DFT results

formula & case & theory & result \\
\hline
gaseous Bi(iPr)Cl2 & - & PBE0-D3(BJ) & central-atom-to-ligand Bi-C distance 2.265 angstrom; central-atom-to-ligand Bi-Cl distance 2.445 angstrom; q(Bi) of the central atom, IAO 0.98 e; QTAIM charge on the central Bi 1.31 e \\
gaseous BiMe2(OH) & - & PBE0-D3(BJ) & central-atom-to-ligand Bi-C distance 2.237 angstrom; central-atom-to-ligand Bi-O distance 2.086 angstrom; q(Bi) of the central atom, IAO 0.98 e; QTAIM charge on the central Bi 1.22 e \\
gaseous Bi(vinyl)⁺ & doublet, cation of: vinylbismuth & ωB97X-D3(BJ) & centre-to-ligand Bi–C distance 2.136 angstrom \\
gaseous BiMe2Cl & - & PBE0-D3(BJ) & central-atom-to-ligand Bi-C distance 2.239 angstrom; central-atom-to-ligand Bi-Cl distance 2.463 angstrom; q(Bi) of the central atom, IAO 0.89 e; QTAIM charge on the central Bi 1.15 e \\
gaseous BiMe2Br & - & PBE0-D3(BJ) & central-atom-to-ligand Bi-C distance 2.241 angstrom; central-atom-to-ligand Bi-Br distance 2.612 angstrom; q(Bi) of the central atom, IAO 0.83 e; QTAIM charge on the central Bi 1.09 e \\
gaseous BiMe2(SiMe3) & - & PBE0-D3(BJ) & central-atom-to-ligand Bi-C distance 2.262 angstrom; central-atom-to-ligand Bi-Si distance 2.665 angstrom; q(Bi) of the central atom, IAO 0.42 e; QTAIM charge on the central Bi 0.55 e \\